DFT results

Ir2Rh3Cr in #11 | r2SCAN meta-GGA | formation energy: -0.11 eV/atom
Zr2AgBaF11 in #88 | r²SCAN shifted to the HSE06 gap | refractive index at 589 nm (across c): 1.60 | refractive index at 589 nm (along c): 1.62
MnTiN2 in Pnma | r2SCAN meta-GGA | field gradient Vzz (Mn): -0.95 ×10²¹ V/m² | field gradient's asymmetry (Mn): 0.13 | quadrupole coupling size (Mn): 7.57 MHz | highest NQR line (Mn): 2.26 MHz | field gradient Vzz (Ti): -1.81 ×10²¹ V/m² | field gradient's asymmetry (Ti): 0.87
Sr3(BO3)2 in R-3c | r2SCAN meta-GGA | mean Bader charge (Sr): 1.63 e | mean Bader charge (B): 2.39 e | mean Bader charge (O): -1.61 e
Ga3Ba2Si2 in #12 | r2SCAN meta-GGA | states at the Fermi level per eV per atom of its element (Ba 5d): 0.52 | states at the Fermi level per eV per atom of its element (Ga 4s): 0.059 | states at the Fermi level per eV per atom of its element (Ga 4p): 0.34 | states at the Fermi level per eV per atom of its element (Si 3p): 0.23
Sc6SiAs2S3 in #12 | r2SCAN meta-GGA | permittivity at 633 nm (ε1): 6.0 | permittivity at 633 nm (ε2): 10
AgPS4 in #2 | r²SCAN+rVV10 | electrons per atom (filled shells, Ag 4d): 9.4 | band centre from the valence band top (filled shells, Ag 4d): -4.84 eV | electrons per atom (filled shells, P 3p): 2.8 | electrons per atom (filled shells, S 3p): 4.5 | band centre from the valence band top (filled shells, S 3p): -2.71 eV
PdNi4Fe3 in #51 | r2SCAN meta-GGA | volume: 11.6 Å³/atom
TiZrPb2O6 in #107 | r2SCAN meta-GGA | electrons per atom (filled shells, Ti 3d): 1.9 | band centre from the valence band top (filled shells, Ti 3d): -3.42 eV | electrons per atom (filled shells, O 2p): 4.9 | band centre from the valence band top (filled shells, O 2p): -2.51 eV
KSnCl2F in P21/m | r²SCAN+rVV10 | hole density of states mass: 4.2 m_e | effective density of valence states at 300 K: 2.1e+20 per cm³ | distance to the next valence band: 0.35 eV
Bi5O10N in #14 | r2SCAN meta-GGA | mean Bader basin volume (Bi): 21.7 Å³ | mean Bader basin volume (N): 6.0 Å³ | mean Bader basin volume (O): 15.1 Å³
V2MnFr2O6Br2 in #35 | r²SCAN+U shifted to the HSE06 gap | refractive index at 589 nm (along a): 1.87 | refractive index at 589 nm (along b): 1.96 | refractive index at 589 nm (along c): 1.93